[hybrid DFT (HSE06)] near-interfacial C_i defect in an a-HfO2/a-InGaZn4O7 stack, 4.5 Å into the amorphous InGaZn4O7 from interface 2, bonded to 3 O at charge +4, bonded to 1 Ga + 2 O at charge +2 (remark: one site in one model; shallow levels aren't counted): equilibrium trap charge state with EF at Ev of a-InGaZn4O7 = 4 e, charge state of lowest formation energy at the conduction band minimum of amorphous InGaZn4O7 = 2 e
[HSE06 (partly with r²SCAN force constants) + T-matrix] monoclinic HfO2 [P21/c], interstitial Cu, charge +1 (remark: not checked against measurements; the defect's scattering is probably a little low; a charged defect's resonance can depend on the cell's size; the host's anharmonic force constants fit less well than usual; rough, as an atom is too loosely held to be harmonic): minimum resonant phonon-scattering frequency, sharp or broad, from the phase shifts δ(ω) = 1.3 THz
[optB86b-vdW on r²SCAN geometries] molybdenum phosphide [P-6m2, no. 187], vacancy-mediated migration of lithium, Mo-site substitutional–vacancy pair, vacancy also on the Mo site (remark: not checked against measurements; a structure wasn't relaxed in its final electronic state; a saddle isn't fully relaxed; activation energies built on it missed their lab check): Em in the (001) plane = 3.89 eV, upper bound on the barrier to 3D long-range migration, Em = 5.32 eV, highest saddle-point energy for solute jumps, relative to the most stable solute–vacancy pair = 0.66 eV
[HISS] N interstitial defect near the interface between SiO2 and the underlying Si3N4, d = 1.2 Å from interface 1 into a-SiO2, bonding: 1 N (q = +3), 3 Si (q = -3) (remark: one site in one model; its rebonding leaves an atom further out short of a bond; the defect moves or rebonds away from this site; not converged with the cell's size; its depth differs with its charge; the same calculation in HSE06 missed its lab check): spacing of the (q/q−1) and (q+1/q) charge transition levels, U_eff = ε(q/q−1) − ε(q+1/q), at q = +2 = 1.41 eV, spacing of the (q/q−1) and (q+1/q) charge transition levels, U_eff = ε(q/q−1) − ε(q+1/q), at q = +1 = 0.25 eV